First-principles data

With r2SCAN, we obtain for LuNiGa5 (P4/mmm) (+1.5% biaxial strain in the (001) plane) a strain normal to the (001) plane of -0.958 %.
Calculations on NiCo4RuTi4 (P4/mmm) (under biaxial strain of +0.75% in the (001) plane) with r2SCAN yield a strain normal to the (001) plane of -0.452 %.
With r2SCAN, we obtain for TlMg5Ag4 (P4/mmm) (under biaxial strain of +1.5% in the (001) plane) a strain normal to the (001) plane of -1.132 %.
Calculations on In4SbSe3 (I4/mmm) (under biaxial strain of -1% in the (001) plane) with r2SCAN yield a strain normal to the (001) plane of 0.869 %.